DFT results

compound  symmetry  method  remark  result
Ag3Sn5P6  I-42m  r2SCAN  -  magnetic moment per atom 0.00 μ_B/atom
(0001)-oriented rhombohedral SmBr2F surface  R3m, No. 160  band alignment in G0W0 (on r2SCAN's bands)  4f levels left out  IP (G0W0) 9.27 eV; depth of the G0W0 conduction band minimum below the vacuum level at the most stable surface 2.91 eV
(111)-oriented cubic Be4GeAs4 surface  P-43m, No. 215  r2SCAN  perhaps lowered by a distortion  E_surf 0.59 J/m²
(110)-oriented orthorhombic Sr2ZnHfO5 surface  Ima2, No. 46  r2SCAN  -  E_surf 1.18 J/m²